SiOCH, modeled as methylated amorphous SiO2 with 2.8 Si-CH3 and 1.4 OH per nm², HfCl4 adsorbed on a full inhibitor layer of acetic acid (bound by AcOH + OH* → C2H3O2* + H2O; 0.7 per nm²), 1.45 nm² periodic slab, gas held at 10 Pa / transition-state theory on optB88-vdW//r2SCAN+rVV10 (remark: not checked against measurements; one patch of a glass that a learned potential made; the slab may have a lower form; with estimated vibrations) / log10 θ_mol,eq (fractional, non-reactive) at 250 °C -2.5